DFT results

We ran PBEsol on V3B2 (P4/mbm) (r2SCAN structure) and found that its product of bulk resistivity and electron mean free path for current along a, with constant mean free path is 16.1 ×10⁻¹⁶ Ω m², its resistivity–mean free path product for transport along c, constant-λ approximation is 9.83 ×10⁻¹⁶ Ω m² and its ρ0λ from the directionally averaged conductivity in the constant-mean-free-path approximation is 13.3 ×10⁻¹⁶ Ω m².

We ran rev-vdW-DF2 on CH3C(O)NCH2 adsorbed on Rh(111) and found that its shortest interfacial C–Rh bond, adsorbate C to surface Rh is 2.09 angstrom, its shortest interfacial N–Rh bond, adsorbate N to surface Rh is 2.13 angstrom, its shortest interfacial O–Rh bond, adsorbate O to surface Rh is 2.11 angstrom, its longest C–N bond in the adsorbed species is 1.45 angstrom, its carbon–carbon bond length in the adsorbate is 1.50 angstrom and its intra-adsorbate C–O bond length is 1.26 angstrom.